Computed values

When Hf5TiN6 [No. 123] (+2% [100] uniaxial strain) is calculated with PBEsol, the computed energy gap is 0.00 eV.

When Sr2TiHfO6 [I4/m] is calculated with SevenNet-l3i5+D3(BJ) (machine-learned potential), the lowest zone-center optical phonon frequency (negative if imaginary) is -38.17 cm^-1.

When MgPbO2 [No. 99] is calculated with LDA (remark: doubtful: it includes the strain energy of another functional's geometry), the enthalpy of formation is -1.76 eV per atom.

When ordered PbTe0.5S0.5 [No. 166] is calculated with PET-OMAD-S (machine-learned potential), the enthalpy of formation is -0.45 eV per atom.

When Al2GaP2As [No. 156] (-3% (10-10) biaxial strain) is calculated with TASK, the computed energy gap is 1.74 eV.

When RuFe2Pd [P4/mmm] is calculated with PBEsol (remark: doubtful), the V/N is 12.9 Å³ per atom.

When Ta2O5 [No. 25] (-3% (001) biaxial strain) is calculated with r2SCAN, the cell parameter a is 3.724 Å, the cell length b is 7.114 Å, the length of lattice vector c is 6.336 Å, the crystal density is 8.743 g cm⁻³, the average nearest-neighbor distance ⟨dNN⟩ is 1.909 Å and the minimum first-shell coordination distance d_min of O is 1.887 Å. Experiment gives unstrained Ta2O5 (phase not stated) a density of 8.24 g/cm³.

When MgRuO3 [No. 148] is calculated with PBE, the enthalpy of formation is -1.62 eV per atom.

When AgBiNb2O6 [Pmm2] is calculated with PBE (remark: doubtful: the gap is so narrow that the bands may be inverted), the harmonic mean of the directional hole effective masses is 0.782 mₑ.

When ZrSiO4 [No. 115] is calculated with PBE, the enthalpy of formation is -2.52 eV per atom. Experiment gives ZrSiO4 (phase not stated) a formation enthalpy of -2034.7 kJ/mol (298 K).

We ran PBEsol on AuC6 [No. 191] and found that its average DOS within approximately ±0.2 eV of the Fermi level is 0.194 states/eV per atom.

We ran PET-MAD-S 1.6 (machine-learned potential) on Au2CuIn [No. 123] and found that its V/N is 17.0 Å³ per atom.

We ran PBE on GaAl2N3 [No. 156] and found that its V/N is 11.0 Å³ per atom.

We ran AM05 on L12 Ni3Ge (at 8 GPa) (remark: doubtful) and found that its average DOS within approximately ±0.2 eV of the Fermi level is 0.471 states/eV per atom.

We ran PET-OMat-S (machine-learned potential) on ordered Ga0.5Al0.5P0.5Sb0.5 [No. 25] (remark: without LO-TO splitting) and found that its maximum zone-center phonon frequency (no LO-TO splitting) is 381 cm^-1.

We ran revPBE on SrCoNO2 [P4/mmm] (remark: doubtful: it includes the strain energy of another functional's geometry) and found that its enthalpy of formation is -0.79 eV per atom.

We ran PET-OMat-S (machine-learned potential) on TlPbI3 [Pm-3m] and found that its K0 is 15 GPa.

We ran PBEsol on cubic Laves phase ScAl2 and found that its K0 is 93 GPa.

We ran PET-OMat-S (machine-learned potential) on KMgAs [No. 129] and found that its V/N is 27.5 Å³ per atom.

When ordered AlP0.75As0.25 [No. 8] is calculated with GFN1-xTB (tight binding), the K0 is 70 GPa.

When C3Si2 [R3m] (-1% biaxial strain in the (11-20) plane) is calculated with MEAM (force field), the V/N is 8.7 Å³ per atom.

When PbCd6HgSe8 [Pm] (+1% biaxial strain in the (001) plane) is calculated with PBEsol, the V/N is 29.8 Å³ per atom.

We ran WC on an isolated sheet of ordered Bi2Te1.5Se1.5 (in-plane εxx = εyy = +0.75%) and found that its electron effective mass is 0.09 mₑ.

When SbBN2 [No. 187] is calculated with vdW-DF-cx, the V/N is 12.3 Å³ per atom.

We ran MS2 on HfNbTi2O8 [No. 35] (remark: doubtful) and found that its average DOS within approximately ±0.4 eV of the Fermi level is 0.287 states/eV per atom and its spin polarisation in the vicinity of the Fermi level is 68.15 %.

When ordered Sn0.5Ge0.5Se0.75Te0.25 [No. 6] is calculated with LDA (remark: doubtful: it includes the strain energy of another functional's geometry), the enthalpy of formation is -0.23 eV per atom.

When Ga4P3As [Cm] (-1.5% uniaxial strain along [010]) is calculated with PBE, the electron effective mass is 0.09 mₑ.

We ran SevenNet-l3i5 (machine-learned potential) on BaSr2Hf3O9 [P-3m1] and found that its enthalpy of formation is -3.37 eV per atom.

We ran PBE on Pb2TiTaO6 [No. 123] (under uniaxial strain of +1% in the [100] direction, other dimensions fixed) and found that its computed energy gap is 0.00 eV.

We ran PBEsol on Co2PdNi2 [No. 166] (-1% (0001) biaxial strain) and found that its V/N is 11.2 Å³ per atom.

We ran PBE on Cu2FeSn [Amm2] and found that its V/N is 14.4 Å³ per atom.

When In2SbI [No. 186] is calculated with PET-OMat-S+D3(BJ) (machine-learned potential), the V/N is 40.0 Å³ per atom.